Compound, Case, Functional, Remark, "S Bader charge (core-hole state, incl. hole charge) [e]", Bader electron gain ΔN of the adsorbate in response to core ionization (overestimates the transferred charge)
Cl-terminated Si(100)-(2×1) (one Cl per dimer atom), "S atom (in O2S; bonded to 2 O, and to Si of the surface) of reacted SO2 (inserted into a surface Si-Si bond), adsorbate coverage of 0.85 per nm²", r2SCAN on r2SCAN+rVV10 geometries, "other products may be lower; less sure, as electrons probably drifted into a level that the hole pulls down", 1.00, 0.53